Ga3NAs2 (space group I-4m2) by PBEsol → min. optical phonon freq. at Γ (imag. as negative) 64.11 1/cm
B2 CoAl (space group Pm-3m), +1.5% shear strain between [001] and [110] by PET-OMat-S (machine-learned potential) → min. optical phonon freq. at Γ (imag. as negative) 315.4 1/cm
fluorine (space group I4/m) by HSE06+D3 → min. optical phonon freq. at Γ (imag. as negative) -44.04 1/cm
ZrAg2RbKTe4 (space group P2) by r²SCAN → min. optical phonon freq. at Γ (imag. as negative) 36.31 1/cm
ordered GaTe0.75Se0.25 (space group P3m1) by rVV10 → min. optical phonon freq. at Γ (imag. as negative) 16.80 1/cm
ordered Ga0.5Al0.5As0.5Sb0.5 (space group Pmm2) by r²SCAN → min. optical phonon freq. at Γ (imag. as negative) 72.83 1/cm, isotropic average of the lattice thermal conductivity tensor at 300 K 37.52 W m-1 K-1, average lattice thermal conductivity of the isotopically pure crystal at 300 K 38.22 W m-1 K-1
Sc3YAl8 (space group P3m1) by PBEsol → min. optical phonon freq. at Γ (imag. as negative) 135.7 1/cm, phonon-limited basal-plane resistivity at 300 K 23.82 μΩ cm, phonon contribution to the c-axis resistivity at 300 K 20.49 μΩ cm, EPC constant λ 0.269, electron mean free path (EMFP) at 300 K 7.408 nm
Nb2Ba2O7 (space group C2/m), at 8 GPa by HSE06 → min. optical phonon freq. at Γ (imag. as negative) -85.98 1/cm
ordered K1.5Rb0.5InSb (space group Pm) by r²SCAN → min. optical phonon freq. at Γ (imag. as negative) 25.07 1/cm
Sc4InAl (space group P-6m2), +1.5% shear strain between [0001] and [1-100] by HSE06 → min. optical phonon freq. at Γ (imag. as negative) 82.42 1/cm
ordered BeS0.5Se0.5 (space group I-42d), at 10 GPa by PBEsol → min. optical phonon freq. at Γ (imag. as negative) 152.7 1/cm, isotropic average of the lattice thermal conductivity tensor at 300 K 83.01 W m-1 K-1, in-plane (⊥ c) lattice thermal conductivity at 300 K 82.71 W m-1 K-1, lattice thermal conductivity κ_L along c at 300 K 83.61 W m-1 K-1, average lattice thermal conductivity of the isotopically pure crystal at 300 K 109.4 W m-1 K-1
ZnLaPO (space group R-3m) by PBEsol → min. optical phonon freq. at Γ (imag. as negative) 70.04 1/cm
Al3ZnRu2 (space group Cmmm) by PBEsol → min. optical phonon freq. at Γ (imag. as negative) 87.09 1/cm
Ca2CuO3 (space group Immm), -1% biaxial strain in the (100) plane by CHGNet 0.3.0 (machine-learned potential) → min. optical phonon freq. at Γ (imag. as negative) 110.0 1/cm
In2SnTe5 (space group P1) by PBEsol → min. optical phonon freq. at Γ (imag. as negative) 32.80 1/cm
Pt3Nb2 (space group I4/mmm), on the lattice of Hf2Pt3 by HSE06 → min. optical phonon freq. at Γ (imag. as negative) -42.93 1/cm